Calculated properties

SiH4* → SiH3* + H* over Si-terminated TaSi2(10-12) in the presence of 7.9 CH3 per nm², surface cell area 1.53 nm²; rev-vdW-DF2 (remark: this method missed its lab check on clean surfaces' barriers; the layer has a lower arrangement that the search missed; the surface itself rearranges; the layer rearranges into a higher form than its reference, and a lower one may exist); energy of the transition state less that on the clean surface, both relative to the gas 0.16 eV
gaseous Hf(vinyl)(NMe2)3⁻, doublet, anion of: tris(dimethylamido)(vinyl)hafnium; ωB97X-D3(BJ) (remark: the ion is at best metastable); zero-point energy 7.628 eV
reaction Ir(EtCp)(cod)* → Ir(cod)* + (EtCp)* on Ir(111) precovered with 5.6 CO per nm², 1.61 nm² cell, cod: 1,5-cyclooctadiene; RPBE//rev-vdW-DF2 (remark: the barrier may be too high, as the path starts above the reactants' lowest state; DFT didn't follow the whole path; the clean surface's value is doubtful); energy of the transition state less that on the clean surface, both relative to the gas 1.00 eV
clean Ta(110), Hf atom (bonded to 4 Cl, and to 2 Ta of the surface) of intact adsorbed HfCl4, adsorbed at a surface density of 0.81 × 10¹⁴ per cm²; r²SCAN+rVV10 (remark: partly dissociated, with a bond stretched by over 18%); shortest bond length Hf-Cl 2.47 Å; longest bond length Hf-Cl 2.83 Å; bond length Hf-Ta (to the surface) 2.76 Å; height above the adsorbate-free surface's top heavy atom 2.3 Å
the second transition state in the aqueous cleavage of the Ge-O bond of Ge(OH)3-OGe(OH)3 (a cluster model of GeO2) by HF, 6 further explicit waters, etchant at 1 mol/L, associative path; at this point: H transfer; ωB97M-V/SMD//B3LYP-D4; Ge-O Wiberg bond order (bond to the leaving group) 0.45; intrinsic atomic orbital charge on the central Ge 1.78 e; intrinsic atomic orbital charge on the leaving O -0.84 e
cubic GaP, complex of a substitutional tellurium impurity at the phosphorus site and hydrogen at an interstitial site (Te_P–H_i), charge 0, C3v symmetry, local vibrational mode: the 2nd highest of 2, a bend or wag of H across its bond to Ga, 2-fold degenerate; DFT-r2SCAN (remark: the cell may be too small); share of the mode's kinetic energy (on the defect's H) 0.97
interstitial Cl in amorphous In2O3, at a site where it rests at charge -1 as a chloride ion, with Cl bonded to In at 2.46 Å, In at 2.93 Å, Fermi level at the conduction band minimum, against ½Cl2; DFT-HSE06 (remark: a learned potential made the glass; not checked against measurements; one site in one model; includes a lasting rearrangement of the glass); formation energy (charge -1) -0.02 eV
fragmentation SiBr3CH3(a) → SiBr3(a) + CH3(a) on (210)-oriented HfSi with silicon termination (axis convention b < c < a); RPBE//rev-vdW-DF2 (remark: the path may rise further; only an estimate, as no saddle converged; further bonds break past the saddle); activation barrier from the adsorbed reactant 0.05 eV; energy of the transition state relative to the gas-phase reactant 0.13 eV